Computed values

## reaction H3PO4 + SiF3(OGa(OH)2(H2O)) → SiF3(OP(O)(OH)2) + Ga(OH)3(H2O) in aqueous solution, 1 M undissociated species in pure water, implicit solvent only
r2SCAN-D4/SMD//B3LYP-D4 results
remark: checked against only a few measurements
Gibbs energy of reaction at 25 °C: 45.2 kJ/mol

## the aqueous reaction SiF3(SiH2CH3) + HF → SiH3(CH3) + SiF4, undissociated molecules at 1 mol/L in pure water, no explicit solvent
DLPNO-CCSD(T)/CBS//B3LYP-D4 plus ωB97M-V/SMD solvation results
remark: checked against only a few measurements; the continuum hydrates HF too weakly
Gibbs energy of reaction at 25 °C: -133.0 kJ/mol